DFT results

orthorhombic MnCu5Ge2 (No. 38); r2SCAN (remark: not the ground state); average nearest-neighbor distance around Cu (CN = 12) 2.624 Å
monoclinic Ni4Au2Cu3 (No. 12); r2SCAN; average nearest-neighbor distance around Cu (CN = 12) 2.593 Å
RuCu6Ni2 (Immm); r2SCAN; average nearest-neighbor distance around Cu (CN = 12) 2.540 Å
orthorhombic MoCu3RuNi3 (No. 25); r2SCAN; average nearest-neighbor distance around Cu (CN = 12) 2.575 Å
Cu2RuPtZn (C2); r2SCAN; average nearest-neighbor distance around Cu (CN = 12) 2.647 Å; average nearest-neighbor distance around Ru (CN = 12) 2.654 Å
triclinic PtCu4Ni2 (No. 2); r2SCAN; average nearest-neighbor distance around Cu (CN = 12) 2.553 Å